First-principles data

orthorhombic Pd<sub>3</sub>In (Pmmn) was studied in r²SCAN, where its interband ε2 (3 eV) equals 9.4 and its interband ε2 (5 eV) equals 5.1.
MgAgZnAl2 (I4mm) was studied in r²SCAN, where its interband ε2 (3 eV) equals 15 and its interband ε2 (5 eV) equals 2.8.
tetragonal VMoNi<sub>2</sub> (P4/mmm) was studied in r²SCAN, where its interband ε2 (0.5 eV) equals 86, its interband ε2 (0.75 eV) equals 61, its interband ε2 (1 eV) equals 61, its interband ε2 (1.25 eV) equals 45, its interband ε2 (1.5 eV) equals 37 and its interband ε2 (2 eV) equals 28.
orthorhombic Y<sub>6</sub>InAl<sub>2</sub> (Immm) was studied in r²SCAN, where its interband ε2 (3 eV) equals 9.2 and its interband ε2 (5 eV) equals 5.8.
tetragonal Hf<sub>5</sub>Co<sub>2</sub>Au (I4/mcm) was studied in r²SCAN, where its interband ε2 (3 eV) equals 15 and its interband ε2 (5 eV) equals 9.2.
orthorhombic MnFe<sub>3</sub> (Imm2) was studied in r²SCAN, where its interband ε2 (0.5 eV) equals 37, its interband ε2 (0.75 eV) equals 19, its interband ε2 (1 eV) equals 19, its interband ε2 (1.25 eV) equals 17, its interband ε2 (1.5 eV) equals 18 and its interband ε2 (2 eV) equals 17.
tetragonal Sr<sub>2</sub>SnBi<sub>4</sub> (P-4m2) was studied in r²SCAN+rVV10, where its interband ε2 (3 eV) equals 14 and its interband ε2 (5 eV) equals 5.9.
monoclinic Y<sub>6</sub>PTe<sub>3</sub>Se<sub>2</sub> (C2/m) was studied in r²SCAN+rVV10, where its interband ε2 (0.5 eV) equals 33, its interband ε2 (0.75 eV) equals 18, its interband ε2 (1 eV) equals 18, its interband ε2 (1.25 eV) equals 9.8, its interband ε2 (1.5 eV) equals 14 and its interband ε2 (2 eV) equals 6.5.
VNi4Pt3 (I4/mmm) was studied in r²SCAN, where its interband ε2 (0.5 eV) equals 164, its interband ε2 (0.75 eV) equals 111, its interband ε2 (1 eV) equals 69, its interband ε2 (1.25 eV) equals 54, its interband ε2 (1.5 eV) equals 47 and its interband ε2 (2 eV) equals 30.
hexagonal YTiSi<sub>3</sub> (P6<sub>3</sub>/mmc) was studied in r²SCAN, where its interband ε2 (0.5 eV) equals 38, its interband ε2 (0.75 eV) equals 25, its interband ε2 (1 eV) equals 29, its interband ε2 (1.25 eV) equals 34, its interband ε2 (1.5 eV) equals 22 and its interband ε2 (2 eV) equals 18.
Within r²SCAN, trigonal HfTiCSe (P-3m1) is found to have an interband ε2 (3 eV) of 8.5 and an interband ε2 (5 eV) of 12.
cubic WFeRuZn (F-43m) was studied in r²SCAN, where its interband ε2 (3 eV) equals 29 and its interband ε2 (5 eV) equals 11.
Within r²SCAN, tetragonal Ba<sub>2</sub>PdAu<sub>3</sub>Ge<sub>4</sub> (P-4m2) is found to have an interband ε2 (3 eV) of 8.8 and an interband ε2 (5 eV) of 7.1.
tetragonal Ti<sub>5</sub>NbRh<sub>4</sub> (P4/mmm) was studied in r²SCAN, where its interband ε2 (0.5 eV) equals 91, its interband ε2 (0.75 eV) equals 55, its interband ε2 (1 eV) equals 44, its interband ε2 (1.25 eV) equals 33, its interband ε2 (1.5 eV) equals 24 and its interband ε2 (2 eV) equals 17.
rhombohedral BaAu<sub>5</sub> (R32) was studied in r²SCAN, where its interband ε2 (3 eV) equals 7.5 and its interband ε2 (5 eV) equals 6.2.
monoclinic NiPt<sub>3</sub>B<sub>2</sub> (Pm) was studied in r²SCAN, where its interband ε2 (0.5 eV) equals 24, its interband ε2 (0.75 eV) equals 19, its interband ε2 (1 eV) equals 19, its interband ε2 (1.25 eV) equals 19, its interband ε2 (1.5 eV) equals 18 and its interband ε2 (2 eV) equals 14.
Within r²SCAN, tetragonal Ca<sub>2</sub>Au<sub>2</sub>Sn (P4/mbm) is found to have an interband ε2 (3 eV) of 6.5 and an interband ε2 (5 eV) of 4.6.
orthorhombic Li<sub>2</sub>Nd<sub>2</sub>Ge<sub>3</sub> (Cmcm) was studied in r²SCAN, where its interband ε2 (3 eV) equals 15 and its interband ε2 (5 eV) equals 10.
Within r²SCAN, Eu4Ir (I41/amd) is found to have an interband ε2 (3 eV) of 8.1 and an interband ε2 (5 eV) of 4.1.
Within r²SCAN, NiBi (Cmcm) is found to have an interband ε2 (0.5 eV) of 70, an interband ε2 (0.75 eV) of 63, an interband ε2 (1 eV) of 51, an interband ε2 (1.25 eV) of 44, an interband ε2 (1.5 eV) of 35 and an interband ε2 (2 eV) of 20.
Within r²SCAN, orthorhombic Mg<sub>5</sub>Pd<sub>2</sub> (Ibam) is found to have an interband ε2 (0.5 eV) of 112, an interband ε2 (0.75 eV) of 64, an interband ε2 (1 eV) of 34, an interband ε2 (1.25 eV) of 18, an interband ε2 (1.5 eV) of 11 and an interband ε2 (2 eV) of 6.4.
Pd6CuAg2 (Fmmm) was studied in r²SCAN, where its interband ε2 (0.5 eV) equals 52, its interband ε2 (0.75 eV) equals 48, its interband ε2 (1 eV) equals 38, its interband ε2 (1.25 eV) equals 27, its interband ε2 (1.5 eV) equals 24 and its interband ε2 (2 eV) equals 16.
Within r²SCAN, tetragonal Ca<sub>2</sub>MgZn<sub>3</sub>Si<sub>4</sub> (P-4m2) is found to have an interband ε2 (0.5 eV) of 23, an interband ε2 (0.75 eV) of 12, an interband ε2 (1 eV) of 9.6, an interband ε2 (1.25 eV) of 8.9, an interband ε2 (1.5 eV) of 8.8 and an interband ε2 (2 eV) of 17.
orthorhombic BaPtSn<sub>4</sub> (Cmcm) was studied in r²SCAN, where its interband ε2 (3 eV) equals 12 and its interband ε2 (5 eV) equals 6.3.
HfNiP (P-6m2) was studied in r²SCAN, where its interband ε2 (0.5 eV) equals 4.8, its interband ε2 (0.75 eV) equals 5.2, its interband ε2 (1 eV) equals 9.1, its interband ε2 (1.25 eV) equals 13, its interband ε2 (1.5 eV) equals 19 and its interband ε2 (2 eV) equals 12.
monoclinic Sr<sub>2</sub>Au<sub>7</sub>In<sub>2</sub> (C2/m) was studied in r²SCAN, where its interband ε2 (3 eV) equals 5.6 and its interband ε2 (5 eV) equals 4.8.
cubic Ca<sub>2</sub>PdAu (Fm-3m) was studied in r²SCAN, where its interband ε2 (3 eV) equals 5.5 and its interband ε2 (5 eV) equals 5.9.
tetragonal LaRhGa<sub>6</sub> (P4/mmm) was studied in r²SCAN, where its interband ε2 (0.5 eV) equals 82, its interband ε2 (0.75 eV) equals 59, its interband ε2 (1 eV) equals 37, its interband ε2 (1.25 eV) equals 26, its interband ε2 (1.5 eV) equals 21 and its interband ε2 (2 eV) equals 20.
monoclinic BaCu<sub>2</sub>Zn<sub>2</sub> (C2/c) was studied in r²SCAN, where its interband ε2 (3 eV) equals 8.6 and its interband ε2 (5 eV) equals 4.4.
Within r²SCAN, tetragonal ordered Ta<sub>1.5</sub>Nb<sub>0.5</sub>Mn (P4/mmm) is found to have an interband ε2 (0.5 eV) of 35, an interband ε2 (0.75 eV) of 22, an interband ε2 (1 eV) of 32, an interband ε2 (1.25 eV) of 47, an interband ε2 (1.5 eV) of 35 and an interband ε2 (2 eV) of 28.
orthorhombic Ba<sub>3</sub>Pd<sub>2</sub>Bi<sub>7</sub> (Cmmm) was studied in r²SCAN+rVV10, where its interband ε2 (3 eV) equals 9.2 and its interband ε2 (5 eV) equals 6.2.
rhombohedral YZr<sub>3</sub>Zn<sub>4</sub> (R-3m) was studied in r²SCAN, where its interband ε2 (0.5 eV) equals 39, its interband ε2 (0.75 eV) equals 30, its interband ε2 (1 eV) equals 24, its interband ε2 (1.25 eV) equals 25, its interband ε2 (1.5 eV) equals 27 and its interband ε2 (2 eV) equals 23.